Simulation summary

Formula & Case & Method & Remark & Result \\
\hline
Os3Ta/SiO2 interface & - & r²SCAN with HSE06 band edges & a learned potential made the glass; doubtful & Schottky barrier height for holes 4.955 eV \\
AlGaN2 (0001)–Y5Si3 interface & - & r²SCAN with HSE06 band edges & this method failed its lab check & Schottky barrier height for electrons 0.61 eV; Schottky barrier height for holes 3.57 eV \\
I4/mmm ZrH2 (101)/P21/m ZrSe3 (001) junction & - & r²SCAN+rVV10 & this method failed a lab check: work of separation & W_sep 1.19 J/m^2 \\
Cd0.0625Mg0.9375S/Zn0.375Mg0.625S0.9375Se0.0625 on GaAs(001) & - & HSE06 + spin-orbit coupling & - & CBM of Zn0.375Mg0.625S0.9375Se0.0625 relative to Cd0.0625Mg0.9375S -0.093 eV; VBM of Cd0.0625Mg0.9375S relative to Zn0.375Mg0.625S0.9375Se0.0625 -0.449 eV; theoretical bandgap of Cd0.0625Mg0.9375S 4.288 eV; theoretical bandgap of Zn0.375Mg0.625S0.9375Se0.0625 3.745 eV \\
La in place of Si at the interface of SiO2 on 4H-SiC(0001) & 1.74×10¹⁴ per cm² & r²SCAN & the reference site may not be converged; an idealized interface; this method failed its lab check & segregation energy from bulk 4H-SiC -5.35 eV \\
F-43m CuBr (110)/C2/m Ga2O3 (100) junction & - & r²SCAN+rVV10 & - & W_sep 0.22 J/m^2; shortest nearest-neighbor distance across the interface 1.98 Å; interface dipole barrier 0.34 eV \\
MoSSe monolayer (Se side down) supported on TiN (110) & - & r²SCAN+rVV10 & - & unrelaxed separation energy per unit area 1.138 J/m^2; out-of-plane spacing between the 2D layer and the electrode 2.626 Å; WF of the contact 3.063 eV; change in vacuum level upon adsorption of the 2D material 1.783 eV \\
crystalline W3MoN4/ZrO2 interface & - & r²SCAN & a learned potential made the glass; this method failed its lab check & effective metal work function 3.925 eV \\